Calculated properties

r2SCAN on HSE06 geometries predicts that W on Hf's site in HfO2 [Pca21] (charge +1, spin 1/2, about C1 symmetry, nucleus: W with 7 O at 1.93 to 2.20 Å, part of the defect and with the most spin) (remark: transition-metal guests' couplings missed their lab check; the electron may be partly the host's own; the orbital term is left out, and may be large; the isotropic part lacks core polarization; in a test radical the isotropic part was over 25% off the all-electron value) has an axial ¹⁸³W hyperfine coupling b (A∥ = a + 2b) of -30.2 MHz.